DFT results

ZrTa5C6 [P2/m], neutral C vacancy (site 3 of 4), 24-atom cell, from the pure elements | r2SCAN | ΔE_f 0.89 eV
Cd6STe5 [C222, #21], neutral Te-site vacancy (site 1 of 3), pure-element reservoirs, 24-atom supercell | r2SCAN | ΔE_f 2.75 eV
Ca2Pt7GaP3 [I-4m2, #119], neutral O in an interstitial position, pure-element reservoirs, 26-atom supercell | PBEsol | ΔE_f -1.94 eV
La3Rh4Ga2 [C2/m, #12], neutral La self-interstitial, pure-element reservoirs, 27-atom supercell | r²SCAN+SOC (remark: doubtful: it includes the strain energy of another functional's geometry) | ΔE_f 1.91 eV
Ca3Cu2O4Br2 [I4/mmm, #139], neutral Ca-site vacancy (8-fold site), pure-element reservoirs, 33-atom supercell | LDA (remark: doubtful: it includes the strain energy of another functional's geometry) | ΔE_f 7.21 eV
Mg3AuAg2 [P-3m1, #164], neutral Mg-site vacancy (next to 7 Ag and 1 Au), pure-element reservoirs, 36-atom supercell | r2SCAN | ΔE_f 1.36 eV
ordered Mg0.5Zn0.5Sc [P4/mmm, #123], neutral Mg-site vacancy, pure-element reservoirs, 32-atom supercell | r2SCAN | ΔE_f 1.76 eV
Ba3Sc2Bi4 [C2/m, #12], neutral Bi-site vacancy (6-fold site), pure-element reservoirs, 27-atom supercell | N12 (remark: doubtful: it includes the strain energy of another functional's geometry) | ΔE_f 1.75 eV
B3N2P [C222, #21], neutral P antisite on the B site (next to 3 N and 1 P), pure-element reservoirs, 24-atom supercell | PBEsol | ΔE_f 3.61 eV
Fe4Ni3 [P-1], neutral Ni vacancy (site 2 of 3), 28-atom cell, Fe-rich | PET-OMat-S (machine-learned potential) | ΔE_f 1.86 eV
ZnSnO3 [Pnc2, #30], neutral O-site vacancy (site 4 of 4), pure-element reservoirs, 40-atom supercell | PBEsol | ΔE_f 3.06 eV
SrLa2P2N6 [P-1, #2], neutral N-site vacancy (site 3 of 3), pure-element reservoirs, 33-atom supercell | PET-OMat-S+D3(BJ) (machine-learned potential) | ΔE_f 2.45 eV
ordered CrS1.5Se0.5 [P3m1, #156], neutral Se-site vacancy, pure-element reservoirs, 24-atom supercell | vdW-DF-C09 (remark: doubtful: it includes the strain energy of another functional's geometry) | ΔE_f 2.27 eV
MgSn5 [P-62m], neutral Sn-on-Mg antisite, 36-atom cell, Mg-rich | LDA (remark: doubtful: it includes the strain energy of another functional's geometry) | ΔE_f 0.23 eV
InAl2As2Sb [P3m1, #156], neutral Sb-site vacancy (next to 1 Al and 3 In), pure-element reservoirs, 48-atom supercell | PET-OMat-S (machine-learned potential) | ΔE_f 0.63 eV
Mo3VS4Te4 [Imm2, #44], neutral S-site vacancy (next to 3 Mo), pure-element reservoirs, 24-atom supercell | HSE06 (remark: doubtful: it includes the strain energy of another functional's geometry) | ΔE_f 3.69 eV
La2CuMn3Ge4 [P-4m2], neutral Ge-on-Mn antisite (site 3 of 3), 30-atom cell, from the pure elements | r2SCAN | ΔE_f 1.40 eV
LaNiO6At [P312, #149], neutral At self-interstitial, pure-element reservoirs, 27-atom supercell | r²SCAN+rVV10 | ΔE_f 4.35 eV
GeSiC3 [Cm, #8], neutral C-site vacancy (site 3 of 6), pure-element reservoirs, 30-atom supercell | LAK (remark: doubtful: it includes the strain energy of another functional's geometry) | ΔE_f -1.77 eV
B4PAs2Sb [Pmm2, #25], neutral As-site vacancy (site 1 of 2), pure-element reservoirs, 32-atom supercell | MACE-MPA-0 (machine-learned potential) | ΔE_f 3.87 eV
Pt8Te [I4/mmm], neutral Pt vacancy (next to 10 Pt and 2 Te), 27-atom cell, Pt-rich | r2SCAN | ΔE_f -0.08 eV
Pb8S5Se3 [Pm], neutral Se vacancy (site 3 of 3), 32-atom cell, from the pure elements | PBEsol | ΔE_f 2.12 eV
TaNbMo2C2 [P3m1, #156], neutral Mo-site vacancy (site 2 of 2), pure-element reservoirs, 24-atom supercell | PET-OMAD-S (machine-learned potential) | ΔE_f 3.96 eV
CsLaIn2Br6 [R3, #146], neutral La antisite on the In site (site 1 of 2), pure-element reservoirs, 40-atom supercell | PET-OMat-S (machine-learned potential) | ΔE_f -1.12 eV